formula  space group  case  theory  result  measured
niobia  I-4m2, #119  -  hybrid DFT (HSE06)  calculated minimum direct band gap 2.15 eV  Nb2O5 (orthorhombic, Pbam): band gap 3.5 eV
BaLaMgAsO6  P4_2/mmc, #131  -  DFT (r2SCAN)  volume per atom 12 Å³ per atom  -
RbPt3In5Ga intermetallic  Pmmn, #59  (001)-oriented surface  DFT (r2SCAN)  surface energy σ 0.1 J/m2  -
manganese disilicide  P4/mmm, #123  -  DFT (r2SCAN)  net magnetization 0.0 μ_B/atom  -